{"formula": "Pu2C3-type La2C3", "xc": "r²SCAN, for the best-conducting or the mean polarisation", "remark": "above a zero of ε1 at 2.11 eV that is too damped to count", "energy of the lowest-lying plasmon mode for the most conducting or the mean polarization [eV]": 12.84}
{"formula": "LaPaS4", "sg": "R-3m", "xc": "HSE06", "computed bandgap [eV]": 2.7}
{"formula": "ScFe6Ga6", "sg": "Immm, No. 71", "xc": "r2SCAN", "computed bandgap [eV]": 0.0}
{"formula": "Bi3GaO6", "sg": "Cmc21, No. 36", "xc": "HSE06", "remark": "without LO-TO splitting", "highest optical phonon frequency at Γ [1/cm]": 648}
{"formula": "Hf3N2", "sg": "P-3m1, No. 164", "case": "spin polarization neglected", "xc": "r2SCAN", "density [g/cm^3]": 13.57, "cohesion energy [eV/atom]": 7.31, "DOS at the Fermi level [per eV per atom]": 0.506}
{"formula": "Te2O5", "sg": "P21, No. 4", "case": "wavelength: 1064", "xc": "crystal optics for second-harmonic generation (r²SCAN's bands, shifted to HSE06's gap)", "spatial walk-off in the optimum phase-matching direction for SHG of 1064 nm light [degrees]": 5.2, "birefringence Δn at 1064 nm": 0.257, "shortest phase-matching SHG output wavelength [nm]": 404}
{"formula": "SrYScTe4", "sg": "Pnma", "xc": "r²SCAN, quasi-harmonic to first order", "r2SCAN-calculated average linear thermal expansivity at T = 300 K [ppm/°C]": 13.2, "average linear thermal expansion coefficient from 300 to 1000 K calculated with r2SCAN [ppm/°C]": 13.4, "mode-averaged Grüneisen parameter at 300 K calculated with the r²SCAN functional": 1.442, "r2SCAN thermal pressure coefficient at 300 K [MPa/K]": 1.76}
{"formula": "Sc5Rh4Si6", "sg": "Immm, No. 71", "xc": "r²SCAN+rVV10, for the best-conducting or the mean polarisation", "remark": "above a zero of ε1 at 0.98 eV that is too damped to count", "energy of the lowest-lying plasmon mode for the most conducting or the mean polarization [eV]": 19.01}